Computed values

According to PBEsol on HSE06 geometries, a pair made of Fe replacing Ga and a missing Ga atom in wurtzite GaN (charge -3, spin 5/2, about C1 symmetry, nucleus: Ga with 4 N at 1.92 to 1.96 Å, 3.2 Å from the atom with the most spin, the higher in isotropic coupling's size of 2 such) (remark: the isotropic part lacks core polarization) has an isotropic hf interaction constant a of ⁶⁹Ga of 12.2 MHz and an axial hyperfine coupling constant b of ⁶⁹Ga (with A∥ = a + 2b) of 0.91 MHz.